DFT results

| compound | case | functional | remark | adsorption energy of the reactant before it reacts (negative values mean binding) [eV] | overall reaction energy, from separated reactants to separated products [eV] | energy change from the separated reactants to the separated products, at the energetically preferred site found [eV] | pre-desorption reaction energy, from separated reactants to adsorbed products [eV] | desorption energy E_des (gaseous product) [eV] |
|---|---|---|---|---|---|---|---|---|
| α-cristobalite SiO₂(101) with 4.9 single Si-OH groups per nm² | reaction O-Fe(C5H5)* + H2O → O-Fe(OH)* + CpH (co-reactant's ligand exchange; following O-H* + FeCp2 → O-Fe(C5H5)* + CpH; the grafted Fe is bonded to one O and one OH of the surface), lateral cell area of 1.63 nm² | ωB97M-V//r2SCAN+rVV10 | not checked against measurements | -0.78 | 0.55 | 0.18 | -0.15 | 0.70 |